Calculated properties

r2SCAN gives Y4As2PS (P2/m) a mean Bader charge (Y) of 1.82 e, a mean Bader charge (As) of -1.88 e, a mean Bader charge (P) of -1.96 e and a mean Bader charge (S) of -1.57 e.
r2SCAN+U shifted to the HSE06 gap gives BaMn2(PO4)2 (C2) a refractive index at long wavelengths of 1.62, an electronic permittivity of 2.63, a refractive index at 589 nm of 1.64, a birefringence at long wavelengths of 0.007, a birefringence at 589 nm of 0.007 and a Abbe number of 61.
r2SCAN gives BaRh2GaAs (#107) a volume of 21.4 Å³/atom.
r2SCAN gives Ca4GeBi (#15) a net spin moment (with spin-orbit coupling) of 0.34 μB per formula unit.
r2SCAN+U gives KFeCl2F (#123) an electron density of states mass of 1.1 m_e, an effective density of conduction states at 300 K of 2.7e+19 per cm³, a distance to the next conduction band of its spin of 0.34 eV, a hole mass of 6.8 m_e, a hole density of states mass of 12 m_e and an effective density of valence states at 300 K of 1e+21 per cm³.
r2SCAN predicts that Sc5MgRu6 (#71) has a plasma frequency of 5.11 eV, a rms Fermi velocity of 4.11 ×10⁵ m/s, a resistivity times mean free path of 8.79 ×10⁻¹⁶ Ω m², a lowest plasma frequency of 4.43 eV, a highest plasma frequency of 6.16 eV and a resistivity times mean free path along best axis of 6.57 ×10⁻¹⁶ Ω m².
r2SCAN+rVV10 predicts that MnGeAsO (#129) has a volume of 16.5 Å³/atom.
r2SCAN gives Na2SrAg2Sb2 (#166) a r2SCAN gap without the coupling of 0.20 eV.
r2SCAN+rVV10 gives iodosyl trifluoride (#19) a quadrupole coupling size (O) of 10.6 MHz and a highest NQR line (O) of 3.16 MHz.
r2SCAN+U gives plutonium trioxide (#221) a formation energy of -2.37 eV/atom.
r2SCAN predicts that Ni2Rh2Zn (C2/m) has a colour CIELAB (L*) of 86, a colour CIELAB (a*) of 0.00, a colour CIELAB (b*) of 3 and a colour CIELAB (C*) of 3.
r2SCAN gives PbAcAg2F8 (#2) a theoretical whole band gap of the insulating spin of 4.32 eV.
r2SCAN+rVV10 predicts that YAg3Te3 (R-3) has a formation energy of -0.64 eV/atom.
r2SCAN+rVV10 gives (NO)(IF5)(NO3) (#2) a bulk modulus of 16 GPa.
r2SCAN gives CoRuGaSi (#216) a plasma frequency of 4.61 eV, a rms Fermi velocity of 6.00 ×10⁵ m/s and a resistivity times mean free path of 16.4 ×10⁻¹⁶ Ω m².
r2SCAN+rVV10 gives SrLa2Te4 (#122) an energy above hull of 0.0 meV/atom, a cohesive energy of 4.85 eV/atom, a density of 6.29 g/cm³ and a formation energy with spin-orbit coupling of -1.923 eV/atom.
r2SCAN gives Ac2AgP2O (#12) a field gradient Vzz (Ag) of 22.0 ×10²¹ V/m², a field gradient's asymmetry (Ag) of 0.38, a field gradient Vzz (O) of 0.31 ×10²¹ V/m², a field gradient's asymmetry (O) of 0.01, a quadrupole coupling size (O) of 0.189 MHz and a highest NQR line (O) of 0.057 MHz.
r2SCAN+rVV10 predicts that Nb2Te (P4/nmm) has a shear modulus of 36.0 GPa, a Young's modulus of 92.7 GPa, a Poisson ratio of 0.29, a density of 8.03 g/cm³, a hydrostatic bulk modulus of 60.6 GPa and a universal anisotropy index of 3.3.
r2SCAN+rVV10 shifted to the HSE06 gap gives francium peroxide (#71) a refractive index at 589 nm (along a) of 1.83, a refractive index at 589 nm (along b) of 1.90 and a refractive index at 589 nm (along c) of 1.83.
r2SCAN shifted to the HSE06 gap predicts that Pb2EuAl3O8 (Pn-3m) has a refractive index at long wavelengths of 1.86, an electronic permittivity of 3.45, a refractive index at 589 nm of 1.91, an onset of direct absorption at 1 per μm of 2.74 eV, a theoretical onset above band gap of 0.00 eV and an onset of direct absorption at 10 per μm of 4.96 eV.
r2SCAN gives YPt2Cu (P4/mmm) a states at the Fermi level of 0.16 per eV per atom.
r2SCAN gives ZnMnCr4S8 (F-43m) a shear modulus of 41.7 GPa, a Young's modulus of 109 GPa, a Poisson ratio of 0.30, a density of 3.83 g/cm³, a hydrostatic bulk modulus of 90.6 GPa and a universal anisotropy index of 0.28.
r2SCAN gives PdZn7 (#225) a volume of 13.9 Å³/atom.
r2SCAN+rVV10 predicts that AgSn2SbSe4 (#10) has a formation energy of -0.31 eV/atom.
r2SCAN predicts that Ba5Zn (C2/m) has a states at the Fermi level of 1.00 per eV per atom.
r2SCAN+rVV10 predicts that AuZnBi (#166) has an interband ε2 (3 eV) of 6.2 and an interband ε2 (5 eV) of 4.1.
r2SCAN+U gives BaMg30MnO32 (#123) an electron density of states mass of 0.24 m_e, an effective density of conduction states at 300 K of 2.9e+18 per cm³, a distance to the next conduction band of its spin of 1.23 eV, a distance to the conduction bottom of the other spin of 0.06 eV, a hole mass of 34 m_e and a hole density of states mass of 10 m_e.
r2SCAN gives Mg4Rh3Au (#166) a permittivity at 633 nm (ε1) of -9.3 and a permittivity at 633 nm (ε2) of 19.
r2SCAN+rVV10 predicts that potassium diselenide (#189) has an electron density of states mass of 0.90 m_e, an effective density of conduction states at 300 K of 2.2e+19 per cm³, a distance to the next conduction band of 0.13 eV, a hole mass of 1.7 m_e, a hole density of states mass of 2.9 m_e and an effective density of valence states at 300 K of 1.2e+20 per cm³.
r2SCAN predicts that Sr2In3Sn (#8) (remark: metallic, and in good metals electrons carry most of the heat) has an electronic thermal conductivity by Wiedemann Franz at 300 K of 9.8 W/(m K), a bulk over shear modulus of 1.95, a longitudinal sound speed of 3.35 km/s, a transverse sound speed of 1.85 km/s, a mean sound speed of 2.06 km/s, a Debye temperature of 197 K and a minimum lattice thermal conductivity of 0.40 W/(m K).
r2SCAN+U+rVV10 shifted to the HSE06 gap gives KMnBr2Cl (#123) an onset of direct absorption at 1 per μm of 5.02 eV, a theoretical onset above band gap of 0.41 eV, an onset of direct absorption at 10 per μm of 5.16 eV, a direct absorption at 589 nm of 0.00 per μm and an efficiency of an ideal solar cell 0.5 μm thick by direct absorption of 0.0 %.
r2SCAN predicts that Mn5Fe (C2/m) (remark: metallic, and in good metals electrons carry most of the heat) has a bulk over shear modulus of 1.64, a longitudinal sound speed of 4.88 km/s, a transverse sound speed of 2.83 km/s, a mean sound speed of 3.14 km/s, a Debye temperature of 393 K and a minimum lattice thermal conductivity of 1.0 W/(m K).